DFT results

## CoC<sub>6</sub>N<sub>6</sub>H<sub>3</sub> [P-31m]
an NMR calculation (GIPAW in r2SCAN-L, calibrated on measured shifts) results
δ<sub>iso</sub>(¹³C) averaged over sites: 139.4 ppm